Calculated properties

- α-quartz GeO2 [P3_121, no. 152], (0001)-oriented surface, 9.5 Å thick film: HSE06 hybrid DFT calculated smallest direct gap 5.237 eV; vs experimental value: bulk GeO2 (hexagonal, quartz type, P3121): band gap 6.6 eV
- alpha-Si3N4, nitrogen-site carbon (site 2 of 4), substituted fraction x = 1/16: RPBE (remark: doubtful) net spin moment of the cell 0.500 μB, largest spin moment on one atom 0.344 μB
- bcc In, (001)-oriented surface, 9.3 Å thick film: PET-MAD-S 1.6 (machine-learned potential) surface energy 0.46 J/m2; vs experimental value: In (I4/mmm): mean surface energy 0.63 J/m² (generally measured just below melting point)
- WMo2 [P-3m1, no. 164], (10-10)-oriented surface, 15.4 Å thick film: DFT (PBE) work function 4.06 eV
- NiPdGe2 [Pmn2_1, no. 31], (100)-oriented surface, 7.0 Å thick film: r2SCAN meta-GGA density of states within about 0.2 eV of the Fermi level 0.430 states/eV per atom
- chromatite (CaCrO4), (110)-oriented surface, 5.2 Å thick film: r²SCAN+rVV10 (remark: doubtful) surface energy 0.65 J/m2
- InSe [R3m]: HSE06@PBE calculated smallest direct gap 0.898 eV; vs experimental value: smallest direct gap 1.35 eV (rhombohedral)
- Au2In3Sn [R-3m], Cd substituting for Au (next to 5 In and 3 Sn), 25% Cd: r2SCAN meta-GGA density of states within about 0.4 eV of the Fermi level 0.342 states/eV per atom
- NbSiC2 [P3m1, no. 156]: PET-OMat-S (machine-learned potential) volume 12.4 Å³/atom
- GaAl2Sb3 [P3m1, no. 156], neutral missing aluminum atom (site 1 of 2), 24-atom host supercell: DFT (PBE) mean outward shift of the defect site's first shell of neighbours -0.262 Å, largest shift of a host atom 0.351 Å
- Ta2O5 [Cmmm, no. 65], (010)-oriented surface, 19.5 Å thick film: DFT (PBE) (remark: doubtful: it includes the strain energy of another functional's geometry) surface energy 0.60 J/m2
- Pb4SnSe5 [I4/mmm, no. 139], (100)-oriented surface, 8.5 Å thick film: DFT (PBE) ionization energy 4.32 eV
- ordered Si0.5Sn0.5 [P-6m2, no. 187], (0001)-oriented surface, H-terminated 7.0 Å slab: HSE06@PBE calculated smallest direct gap 1.052 eV
- Ge2RhVTe6 [R3, no. 146], 2D sheet, 1 monolayer: DFT-LDA work function 4.86 eV
- hexagonal close-packed Al, (10-10)-oriented surface, 9.9 Å thick film: revPBE work function 4.03 eV; vs experimental value: Al (Fm-3m): work function 4.1 eV (gate electrode metal)
- CsPbF3 [Amm2, no. 38]: HSE06@PBE calculated band gap 4.22 eV